Compound	System	Functional	Remark	Result
bare Cu(111)	I atom (bonded to Zr, and to Cu of the surface; one of 2 alike) of intact adsorbed ZrI4, coverage 1.14 per nm²	RPBE ΔSCF on r2SCAN+rVV10 geometries	its lab check passed, but had no case like this	I 3d5/2 core-level binding energy relative to E<sub>F</sub> (calibrated against one experimental peak) 619.67 eV
gaseous diiodosilane (SiH2I2)	I atom (bonded to Si; one of 2 alike), isolated molecule	r2SCAN ΔSCF on r2SCAN+rVV10 geometries	-	iodine 3d5/2 ionisation energy referred to the vacuum level and calibrated against one measured line 626.64 eV; I 3d5/2 binding energy minus that of I bonded to H in gaseous HI -0.92 eV; I 3d5/2 CLS in the initial-state approximation, relative to I bonded to H in isolated HI molecules -0.09 eV; final-state contribution to the I 3d5/2 core-level shift relative to I bonded to H in gas-phase HI -0.83 eV
surface-hydroxylated m-HfO<sub>2</sub>(-111) (2.3 OH_t and 2.3 OH_br per nm²)	I atom (in HfI3; bonded to Hf, and to Hf of the surface; accepting 2 H bonds from O; one of 2 alike) of the adsorbed product of the step O-H* + HfI4 → O-HfI3* + HI, at a coverage of 0.76/nm²	HSE06 ΔSCF on r2SCAN+rVV10 geometries	its lab check passed, but had no case like this; the product may have lower forms	BE(I 3d5/2) relative to E<sub>vac</sub> of the surface prior to adsorption (single-line experimental calibration) 624.11 eV
bare, unpassivated NiSi(010) (space group No. 62, Pnma setting, b shortest)	I atom (bonded to Si of the surface) of intact adsorbed SiH2I2, at a coverage of 0.89/nm²	RPBE ΔSCF on r2SCAN+rVV10 geometries	its lab check passed, but had no case like this; the thin slab distorts; the surface is metastable, as it has a lower form; partly dissociated, with a bond stretched by over 18%; at best metastable, as a reacted form is lower	I 3d5/2 core-level binding energy relative to E<sub>F</sub> (calibrated against one experimental peak) 619.68 eV
bare RuAl(110)	I atom (bonded to 2 Ru of the surface; one of 3 alike) of reacted SiI4 (split into ISi (on Ru) and 3 × I (on Ru)), coverage 1.00 per nm²	RPBE ΔSCF on r2SCAN+rVV10 geometries	its lab check passed, but had no case like this; other products may be lower	I 3d5/2 core-level binding energy relative to E<sub>F</sub> (calibrated against one experimental peak) 619.66 eV
Ru(0001)-(1×1)-H with H in all fcc hollows	I atom (bonded to 3 Ru of the surface) of reacted SiI4 (split into I3Si (on Ru) and I (on Ru)), at a coverage of 0.99/nm²	PBEsol ΔSCF on r2SCAN+rVV10 geometries	its lab check passed, but had no case like this; other products may be lower	I 3d5/2 core-level binding energy relative to E<sub>F</sub> (calibrated against one experimental peak) 619.61 eV
p(2×2)-O/Ir(111) (0.25 ML, fcc hollow)	I atom (bonded to Si, and to Ir of the surface) of intact adsorbed SiH2I2, at a coverage of 0.98/nm²	RPBE ΔSCF on r2SCAN+rVV10 geometries	its lab check passed, but had no case like this; at best metastable, as a reacted form is lower	I 3d5/2 core-level binding energy relative to E<sub>F</sub> (calibrated against one experimental peak) 619.49 eV
amorphous SiO<sub>2</sub> surface at a coverage of 4.1 Si-CH<sub>3</sub> groups per nm²	I atom (bonded to Hf; one of 4 alike) of intact adsorbed HfI4, at a coverage of 0.69/nm²	HSE06 ΔSCF on r2SCAN+rVV10 geometries	its lab check passed, but had no case like this; one small patch, and a learned potential made the glass; at best metastable, as a reacted form is lower	BE(I 3d5/2) relative to E<sub>vac</sub> of the surface prior to adsorption (single-line experimental calibration) 623.82 eV
clean Si(100)-p(2×2) surface with asymmetric dimers	I atom (bonded to Si of the surface; one of 2 alike) of reacted SiI4 (split into I2Si (on Si) and 2 × I (on Si)), at a coverage of 0.85/nm²	HSE06 ΔSCF on r2SCAN+rVV10 geometries	its lab check passed, but had no case like this; other products may be lower	BE(I 3d5/2) relative to E<sub>vac</sub> of the surface prior to adsorption (single-line experimental calibration) 624.44 eV
hydroxylated α-Al<sub>2</sub>O<sub>3</sub>(0001) surface with 15.3 bridging OH groups per nm²	I atom (bonded to Si; accepting 2 H bonds from O; one of 2 alike) of intact adsorbed SiH2I2, at a coverage of 0.73/nm²	PBEsol ΔSCF on r2SCAN+rVV10 geometries	its lab check passed, but had no case like this	BE(I 3d5/2) relative to E<sub>vac</sub> of the surface prior to adsorption (single-line experimental calibration) 623.36 eV
clean NiAl(110)	I atom (in I3Ti; bonded to Ti; one of 2 alike) of reacted TiI4 (split into I3Ti (on Ni) and I (on Al and Ni)), at a coverage of 1.08/nm²	r2SCAN ΔSCF on r2SCAN+rVV10 geometries	its lab check passed, but had no case like this; other products may be lower	I 3d5/2 core-level binding energy relative to E<sub>F</sub> (calibrated against one experimental peak) 619.57 eV
gaseous antimony triiodide (SbI3)	I atom (bonded to Sb; one of 3 alike), single molecule in vacuum	HSE06 ΔSCF on r2SCAN+rVV10 geometries	its lab check passed, but lacked some of these elements	iodine 3d5/2 ionisation energy referred to the vacuum level and calibrated against one measured line 626.14 eV; I 3d5/2 binding energy minus that of I bonded to H in gaseous HI -1.42 eV
gaseous trifluoroiodomethane (CF3I)	I atom (bonded to C), isolated molecule	RPBE ΔSCF on r2SCAN+rVV10 geometries	-	iodine 3d5/2 ionisation energy referred to the vacuum level and calibrated against one measured line 627.52 eV; I 3d5/2 binding energy minus that of I bonded to H in gaseous HI -0.04 eV
gaseous gallium triiodide (GaI3)	I atom (bonded to Ga; one of 3 alike), single molecule in vacuum	RPBE ΔSCF on r2SCAN+rVV10 geometries	its lab check passed, but lacked some of these elements	iodine 3d5/2 ionisation energy referred to the vacuum level and calibrated against one measured line 626.42 eV; I 3d5/2 binding energy minus that of I bonded to H in gaseous HI -1.14 eV
gaseous aluminium triiodide (AlI3)	I atom (bonded to Al; one of 3 alike), single molecule in vacuum	RPBE ΔSCF on r2SCAN+rVV10 geometries	its lab check passed, but lacked some of these elements	iodine 3d5/2 ionisation energy referred to the vacuum level and calibrated against one measured line 626.48 eV; I 3d5/2 binding energy minus that of I bonded to H in gaseous HI -1.08 eV
amorphous Si<sub>3</sub>N<sub>4</sub> bearing 4.3 NH<sub>2</sub> groups and 4.3 NH groups per square nanometer	I atom (bonded to Si of the surface; accepting an H bond from N) of reacted HfI4 (split into HfI3 (on N) and I (on Si)), at a coverage of 0.86/nm²	PBEsol ΔSCF on r2SCAN+rVV10 geometries	its lab check passed, but had no case like this; one small patch, and a learned potential made the glass; the surface is metastable, as it has a lower form; other products may be lower	BE(I 3d5/2) relative to E<sub>vac</sub> of the surface prior to adsorption (single-line experimental calibration) 623.63 eV